{"formula": "ordered Mg0.125Zn0.875Se", "sg": "#216", "case": "Sn atom occupying a Zn lattice site, an ordered alloy, on the 4b site with 4 Se neighbours at a mean 2.47 Å", "xc": "r²SCAN with HSE06 band edges", "remark": "a further charge may be stable", "highest stable charge [e]": 2, "lowest stable charge [e]": 0.00}
{"formula": "ordered Ga0.75Al0.25P", "sg": "#215", "case": "Ta atom occupying a Ga lattice site, an ordered alloy", "xc": "DD-RSH-CAM", "highest stable charge [e]": 2}
{"formula": "ordered Mg0.5Zn0.5O", "sg": "#26", "case": "Er atom occupying a Zn lattice site, an ordered alloy", "xc": "HSE06", "remark": "a further charge may be stable; this method missed its lab check", "highest stable charge [e]": 1, "lowest stable charge [e]": 0.00}
{"formula": "InAlP2", "sg": "P-4m2", "case": "C on In's site", "xc": "HSE06", "remark": "this method missed its lab check", "highest stable charge [e]": 1, "lowest stable charge [e]": -1}
{"formula": "cubic lanthanum sesquioxide", "case": "Pt interstitial", "xc": "DD-RSH-CAM", "remark": "a lower state may be missing; the carriers may be the host's own; a charge may not be stable; a further charge may be stable; this method missed its lab check", "highest stable charge [e]": 5}
{"formula": "ordered Ga0.875Al0.125As", "sg": "#216", "case": "Ge atom occupying a Ga lattice site, an ordered alloy, on the 4a site with 4 As neighbours at a mean 2.46 Å", "xc": "r²SCAN with HSE06 band edges", "remark": "this method missed its lab check", "highest stable charge [e]": 1, "lowest stable charge [e]": 0.00}
{"formula": "Al7BN8", "sg": "#8", "case": "Mn atom occupying an Al lattice site, an ordered alloy, on the 4b site with 4 N neighbours at a mean 1.90 Å", "xc": "DD-RSH-CAM", "remark": "a charge may not be stable; this method missed its lab check", "highest stable charge [e]": 3}
{"formula": "ordered In0.25Al0.75P", "sg": "#215", "case": "W atom occupying an Al lattice site, an ordered alloy", "xc": "HSE06", "remark": "a charge may not be stable", "highest stable charge [e]": 2}